- amorphous InGaZnO4, In atom (bonded to 6 O; 3.91 Å from the defect) (the lower in shift of 2 such) at an O vacancy holding one H (charge -1; as H on metal; the missing O was bonded to 2 In and 2 Zn; nearest metals In at 2.0 Å, Zn at 2.0 Å, In at 2.5 Å, Zn at 2.8 Å and Ga at 3.6 Å): DFT (r2SCAN) (remark: not checked against measurements; a learned potential made the glass; it may ionize in a larger cell; metals trap two of the electrons, and in HSE06 such forms are almost never as stable as charge +1; without the cell's charged background, about 0.2 eV higher per unit of positive charge; with the core hole its sign may differ) initial-state indium 1s core-electron binding energy minus its mean value in the film without defects -0.12 eV, In 1s binding energy shift in the initial-state approximation, relative to the same atom without the defect 0.14 eV